Calculated properties

crystal, system, functional, remark, shortest distance from the molecule's N to the surface's Hf [Å], total Bader charge of the adsorbed molecule [e]
amorphous HfO2 with 6.7 OH per 100 Å² of surface, "pyridine adsorbed, 1.19 nm² surface unit cell", r2SCAN+rVV10, one patch of a glass that a learned potential made, 2.52, 0.04